Calculated properties

monoclinic ZnSnO₃ (zinc tin oxide) (space group C2/m), uniaxial [010] strain of +2%
functional: DFT (PBEsol)
elastic strain energy: 3.169 meV/atom
σ_uniaxial (tensile > 0): 4.252 GPa

trigonal CaCd₂As₂ (calcium cadmium arsenide) (space group P3̄m1), under biaxial strain of +3% in the (0001) plane, other dimensions fixed
functional: MACE-MPA-0 (machine-learned potential)
elastic strain energy: 16.83 meV/atom
average in-plane stress (σxx + σyy)/2 (tensile > 0): 3.360 GPa

hexagonal TaNbC₂ (tantalum niobium carbide) (space group P6̄m2), +0.75% (0001) biaxial strain
functional: PET-MAD-S 1.6 (machine-learned potential)
elastic strain energy: 1.976 meV/atom
average in-plane stress (σxx + σyy)/2 (tensile > 0): 3.592 GPa

monoclinic W₃Mo₅N₈ (tungsten molybdenum nitride) (space group C2/m), uniaxial [001] strain of -2%
functional: PET-OMat-S (machine-learned potential)
elastic strain energy: 5.506 meV/atom
σ_uniaxial (tensile > 0): -9.089 GPa

vacancy-ordered double perovskite Rb₂SnBr₆, +0.5% (110) biaxial strain
functional: DFT (PBE)
elastic strain energy: 0.061 meV/atom
average in-plane stress (σxx + σyy)/2 (tensile > 0): 0.086 GPa

monoclinic SnSi₂C₃ (space group Cm), under biaxial strain of +1.5% in the (001) plane, other dimensions fixed
functional: PET-OMat-S (machine-learned potential)
elastic strain energy: 7.451 meV/atom
average in-plane stress (σxx + σyy)/2 (tensile > 0): 6.236 GPa

CaAgAs (space group P-62m), +1.6% biaxial strain in the (0001) plane
functional: PET-MAD-S 1.6 (machine-learned potential)
elastic strain energy: 4.039 meV/atom
average in-plane stress (σxx + σyy)/2 (tensile > 0): 1.823 GPa

rhombohedral TiTa₂NbCo₈ intermetallic (space group R3m), uniaxial [0001] strain of +0.8%
functional: MACE-MPA-0 (machine-learned potential)
elastic strain energy: 0.547 meV/atom
σ_uniaxial (tensile > 0): 1.726 GPa

tetragonal Ni₂AuSn intermetallic (space group P4/mmm), +2.4% (001) biaxial strain
functional: PET-OMat-S (machine-learned potential)
elastic strain energy: 4.514 meV/atom
average in-plane stress (σxx + σyy)/2 (tensile > 0): 1.862 GPa

orthorhombic Sn₂WMoS₈ (tin tungsten molybdenum sulfide) (space group Pmm2), under biaxial strain of -4.5% in the (100) plane, other dimensions fixed
functional: rev-vdW-DF2
remark: doubtful: it includes the strain energy of another functional's geometry
elastic strain energy: 17.47 meV/atom

wurtzite GaN (space group P63mc), +3% biaxial strain in the (0001) plane, other dimensions held
functional: SevenNet-l3i5 (machine-learned potential)
elastic strain energy: 27.35 meV/atom
average in-plane stress (σxx + σyy)/2 (tensile > 0): 11.66 GPa

monoclinic ZrTiSi₂ (zirconium titanium silicide) (space group P2₁/m), under biaxial strain of +3% in the (100) plane, other dimensions fixed
functional: SevenNet-0 (machine-learned potential)
elastic strain energy: 27.53 meV/atom
average in-plane stress (σxx + σyy)/2 (tensile > 0): 8.340 GPa

monoclinic Cs₃Cu₈Se₆ (cesium copper selenide) (space group C2/m), under biaxial strain of +1% in the (001) plane, other dimensions fixed
functional: DFT (PBEsol)
elastic strain energy: 1.099 meV/atom
average in-plane stress (σxx + σyy)/2 (tensile > 0): 0.968 GPa

orthorhombic FePI (space group Pmn2₁), uniaxial [010] strain of +2%
functional: DFT (r2SCAN)
elastic strain energy: 1.829 meV/atom
σ_uniaxial (tensile > 0): 1.620 GPa

GaAl3N4 (space group P-43m), +2% biaxial strain in the (001) plane
functional: DFT (PBE)
elastic strain energy: 6.801 meV/atom
average in-plane stress (σxx + σyy)/2 (tensile > 0): 4.947 GPa

tetragonal ScInN₂ (scandium indium nitride) (space group P4/mmm), uniaxial [001] strain of +3%
functional: SevenNet-0 (machine-learned potential)
elastic strain energy: 6.632 meV/atom
σ_uniaxial (tensile > 0): 5.702 GPa

trigonal LaLuO₃ (lanthanum lutetium oxide) (space group P3m1), -0.75% (0001) biaxial strain
functional: PBE+D3(BJ)
elastic strain energy: 1.426 meV/atom
average in-plane stress (σxx + σyy)/2 (tensile > 0): -2.062 GPa

cubic Ga₃AlN₄ (gallium aluminum nitride) (space group P4̄3m), +0.8% (001) biaxial strain
functional: GFN1-xTB (tight binding)
elastic strain energy: 0.744 meV/atom
average in-plane stress (σxx + σyy)/2 (tensile > 0): 1.160 GPa

trigonal AlBN₂ (space group P3m1), +2.25% shear deformation between [11̄00] and [112̄0]
functional: DFT (PBE)
elastic strain energy: 1.644 meV/atom
shearing stress: 2.776 GPa

tetragonal Ag₂ZnPbS₄ (silver zinc lead sulfide) (space group I4̄2m), under biaxial strain of +2.4% in the (100) plane, other dimensions fixed
functional: SevenNet-l3i5 (machine-learned potential)
elastic strain energy: 9.457 meV/atom
average in-plane stress (σxx + σyy)/2 (tensile > 0): 2.478 GPa

cubic Cs₂ZrI₆ (cesium zirconium iodide) (space group Fm3̄m), -0.8% (001) biaxial strain
functional: DFT (PBEsol)
elastic strain energy: 0.306 meV/atom
average in-plane stress (σxx + σyy)/2 (tensile > 0): -0.144 GPa

rutile GeO₂, under biaxial strain of +2% in the (001) plane, other dimensions fixed
functional: rigid-ion Morse (force field)
elastic strain energy: 13.28 meV/atom
average in-plane stress (σxx + σyy)/2 (tensile > 0): 10.58 GPa

tetragonal Pb₂HfSnO₆ (lead hafnium tin oxide) (space group P4mm), +1% (001) biaxial strain
functional: PET-OMAD-S (machine-learned potential)
elastic strain energy: 2.170 meV/atom
average in-plane stress (σxx + σyy)/2 (tensile > 0): 2.483 GPa

cubic Na₄BrCl₃ (space group Pm3̄m), +1.5% (001) biaxial strain
functional: PET-MAD-S 1.6 (machine-learned potential)
elastic strain energy: 1.937 meV/atom
average in-plane stress (σxx + σyy)/2 (tensile > 0): 0.849 GPa